hybrid DFT (HSE06) gives an N vacancy near the interface of SiO₂ on Si₃N₄ (5.0 Å deep in the a-Si₃N₄ layer measured from interface 2, bonded to 3 Si) (remark: one site in one model; this method missed its lab check) a disproportionation energy U_eff for 2 D^q → D^(q+1) + D^(q−1), q = 0 of -1.07 eV.

DD-PBE0 gives O_i in a-In-Zn-O (In:Zn = 1:1) (peroxo site, q = 0 geometry: d(O–Zn) = 2.02 Å, d(O–In) = 2.24 Å, d(O′–In) = 2.19 and 2.32 Å) (remark: a learned potential made the glass; not checked against measurements, and a related check on crystals missed; a single hole may be bound too weakly; one site in one model; includes a lasting rearrangement of the glass) an effective U of the defect of -1.28 eV.

HISS predicts that Si in place of C close to the boundary between the SiO₂ film and the 4H-SiC(11-20) substrate (at a depth of 3.7 Å in the 4H-SiC from interface 2, site bound to 4 Si) (remark: one site in one model; includes a wider rearrangement of the stack; not converged with the cell's size; its depth differs with its charge; the same calculation in HSE06 missed its lab check) has a disproportionation energy U_eff for 2 D^q → D^(q+1) + D^(q−1), q = +3 of 0.08 eV, a disproportionation energy U_eff for 2 D^q → D^(q+1) + D^(q−1), q = +2 of 1.35 eV and a disproportionation energy U_eff for 2 D^q → D^(q+1) + D^(q−1), q = +1 of -1.29 eV.

HISS gives a Ga dangling bond (backed by three As) near the interface of HfO2 on GaAs(110) (0.9 Å into the GaAs from interface 2, the lower (110) face of GaAs against HfO2) (remark: one site in one model; the same calculation in HSE06 failed its lab check on Si and SiC) a disproportionation energy U_eff for 2 D^q → D^(q+1) + D^(q−1), q = 0 of 0.09 eV.

HISS gives oxygen interstitial defect in amorphous In-Ga-Zn oxide of metal composition In:Ga:Zn = 1:4:1 (at a site where it rests at charge 0 as a peroxide ion, with O bonded to Ga at 2.03 Å, Ga at 2.10 Å, and O bonded to Zn at 2.03 Å, In at 2.17 Å, In at 2.25 Å) (remark: a learned potential made the glass; not checked against measurements, and a related check on crystals missed; a single hole may be bound too weakly; one site in one model) an effective U of the defect of -0.74 eV.

DFT (r2SCAN) predicts that near-interfacial O_i defect in an a-Al₂O₃/a-InGaZnO₄ stack (5.3 Å into the amorphous InGaZnO4 from interface 2, bonded to 1 Ga + 1 O + 1 Zn at charge +2, bonded to 1 Ga + 2 In at charge -2) (remark: one site in one model; not converged with the cell's size; its depth differs with its charge; the same calculation in HSE06 missed its lab check) has a disproportionation energy U_eff for 2 D^q → D^(q+1) + D^(q−1), q = -1 of -0.40 eV.

DFT (r2SCAN) predicts that amorphous gallium zinc oxide (Ga:Zn = 5:1) with self-trapped holes forming a peroxide defect of charge +2 (in a few-Å radius around an O site at the VB edge, original nearest neighbors Ga 1.88 Å, Ga 1.91 Å, Zn 1.92 Å) (remark: a learned potential made the glass; not checked against measurements, and a related check on crystals missed; a single hole may be bound too weakly; one site in one model; the holes would rather be in the valence band) has an effective U of the defect of -0.06 eV.

DFT (r2SCAN) gives a vacant O site near the interface of (001)-oriented monoclinic HfO₂ on amorphous SiO₂ (m-HfO₂, 5.9 Å from interface 2, 3×Hf coordination) (remark: one site in one model; the same calculation in HSE06 missed its lab check) a disproportionation energy U_eff for 2 D^q → D^(q+1) + D^(q−1), q = +1 of 0.45 eV, a disproportionation energy U_eff for 2 D^q → D^(q+1) + D^(q−1), q = 0 of 1.09 eV and a disproportionation energy U_eff for 2 D^q → D^(q+1) + D^(q−1), q = -1 of 0.19 eV.